First-principles data

We ran HSE06 on K2Sn3Te5 (space group C2/m) and found that its volume per atom is 38.0 Å³/atom.

We ran MS2 on the Sn-Pb compound Sn3Pb (space group I-42d) and found that its volume per atom is 27.8 Å³/atom.

When Bi7SbS12 (space group Pm) is calculated with r2SCAN+D3(BJ), the volume per atom is 24.9 Å³/atom.

When magnesium hafnium antimonide (MgHfSb) (space group Fmmm) is calculated with PBEsol, the volume per atom is 22.5 Å³/atom.

When Mn4VFeGe2N2 (space group I422) is calculated with PBEsol (remark: doubtful), the volume per atom is 10.6 Å³/atom.

When Au2GaTe3 (space group Cc) is calculated with PET-OMAD-S (machine-learned potential), the volume per atom is 29.6 Å³/atom.

When Na3Li2SbO5 (space group Cm) is calculated with HSE06, the volume per atom is 12.1 Å³/atom.

When the Au-Ag-Sn compound Au2Ag2Sn (space group C2/c) is calculated with HSE06, the volume per atom is 18.7 Å³/atom.